Task: estimate the DFT (r2SCAN) result for interstitial Be in wurtzite gallium(III) nitride (charge +2, C3v symmetry, local vibrational mode: the 2nd highest of 3, in a phonon gap).
Answer: fraction of the mode's kinetic energy localized on the defect's Be atom 0.46, fractional contribution to the mode's kinetic energy from the largest contributor of 3 nitrogen atoms 1.68 Å from the defect's beryllium 0.10, KE(N)/KE(mode) for N at 1.68 Å from defect Be (2nd highest ratio of 3 such atoms) 0.10, fractional contribution to the mode's kinetic energy from the 3rd largest contributor of 3 nitrogen atoms 1.68 Å from the defect's beryllium 0.09, higher of the kinetic energy distribution (KED) fractions for the 2 gallium atoms 2.26 Å from the defect's beryllium 0.04 and squared amplitude of the normalised mass-weighted eigenvector on a Ga atom 2.26 Å from the defect Be, smaller of 2 such values 0.04

Task: estimate the DFT (r2SCAN) result for Al on Zr's site next to Si on Zr's site in monoclinic ZrO2 (P21/c) (charge -1, C1 symmetry, local vibrational mode: the 2nd highest of 3).
Answer: fraction of the mode's kinetic energy localized on the defect's Si atom 0.40, mode kinetic energy fraction on O at 1.66 Å from the defect Si atom (higher value of 2 such neighbors) 0.16, fraction of the mode's kinetic energy on one O atom 1.67 Å from the defect Si atom 0.16, proportion of the vibrational mode's kinetic energy carried by an O neighbour 1.66 Å away from the Si of the defect (lesser share of 2 such neighbours) 0.15 and fraction of the mode's kinetic energy on one O atom 1.65 Å from the defect Si atom 0.04

Task: estimate the DFT (r2SCAN) result for the Zn vacancy next to Zn-site Li in zinc blende ZnSe (charge -1, Cs symmetry, local vibrational mode: the highest of 2).
Answer: fraction of the mode's kinetic energy localized on the defect's Li atom 0.94, higher of the kinetic energy distribution (KED) fractions for the 2 selenium atoms 2.44 Å from the defect's lithium 0.03, squared amplitude of the normalised mass-weighted eigenvector on a Se atom 2.44 Å from the defect Li, smaller of 2 such values 0.03 and vibration angle of the defect's Li atom from a ⟨110⟩ direction 0 degrees

Q: What does DFT (r2SCAN) give for Al-site Ga next to Al-site C in alpha-aluminum oxide (R-3c) (charge +2, C1 symmetry, local vibrational mode: the 3rd highest of 3, mostly of atoms other than the defect's C)?
A: The mode kinetic energy fraction on O at 1.30 Å from the defect C atom (higher value of 2 such neighbors) is 0.34, the proportion of the vibrational mode's kinetic energy carried by an O neighbour 1.30 Å away from the C of the defect (lesser share of 2 such neighbours) is 0.34 and the fraction of the mode's kinetic energy on one O atom 1.29 Å from the defect C atom is 0.32.